First-principles data

We ran LDA on AgCuZnSiTeSe₃ (P1) and found that its volume is 23 Å³/atom. When PtBiTe (Pmn21) is calculated with mBEEF, the volume is 25 Å³/atom. When cadmium mercury telluride (CdHg₅Te₆) (P3m1) (uniaxial strain ε = -0.8% along [0001]) is calculated with r²SCAN, the lowest optical phonon at the zone centre (negative if imaginary) is 14.52 cm⁻¹. We ran r²SCAN on TiP-type ZrAs (P63/mmc) (+3.6% shear strain between [11-20] and [0001]) and found that its density of states within about 0.2 eV of the Fermi level is 0.324 states/eV per atom, its energy relative to the unstrained cell is 9.419 meV/atom and its shear stress is 4.084 GPa.